{"formula": "clean InN(10-10)", "case": "neutral Be atom on In's site, 1.61 nm² cell", "xc": "RPBE//r²SCAN+rVV10", "remark": "r2SCAN+rVV10 missed its lab check; may include the trapping of the dopant's carrier", "E_seg (layer 6 → top layer), negative if favorable [eV]": -1.60, "total-energy difference E_2nd layer − E_6th layer [eV]": -0.57, "segregation energy from the sixth atomic layer to the third atomic layer, negative if favourable [eV]": -0.26, "E_seg(6→4), negative = favourable [eV]": -0.01}
{"formula": "adsorbate-free InP(110)", "case": "neutral As atom on P's site, 1.47 nm² slab cell", "xc": "HSE06-D3(BJ)//r²SCAN+rVV10", "remark": "r2SCAN+rVV10 missed its lab check", "E_seg (layer 6 → top layer), negative if favorable [eV]": -0.21, "total-energy difference E_2nd layer − E_6th layer [eV]": 0.00, "segregation energy from the sixth atomic layer to the third atomic layer, negative if favourable [eV]": -0.03, "E_seg(6→4), negative = favourable [eV]": 0.00}